{"formula": "Ti3CrN4", "sg": "Pmmm", "xc": "HSE06", "max. atomic spin moment m_s [Bohr magnetons]": 2.354}